First-principles data

[BEEF-vdW on rescaled rev-vdW-DF2 geometries] N diffusion away from the bulk at the Al-terminated NiAl(100) surface, the most weakly bound atom of an adsorbed layer of 10.6 N atoms/nm² (7 per cell), with the others left on the surface, from its most stable site up to 2.15 Å deep to that on the surface (remark: not checked against measurements; metastable, as a structure with another adatom moved lies lower; not the effective barrier, as the route passes a lower minimum that would trap the atom): energy of the saddle point relative to the starting site, without zero-point energy = 2.99 eV
[r²SCAN+rVV10 on rescaled rev-vdW-DF2 geometries] inward diffusion of O at the Al/Ir-terminated IrAl(110) surface, the most weakly bound atom of an adsorbed layer of 9.8 O atoms/nm² (5 per cell), with the others left on the surface, from its most stable site up to 2.15 Å deep to that 2.15 to 4.3 Å deep (remark: not checked against measurements; the saddle leads to a state with a displaced host atom; not the effective barrier, as the route passes a lower minimum that would trap the atom): energy of the saddle point relative to the starting site, without zero-point energy = 2.63 eV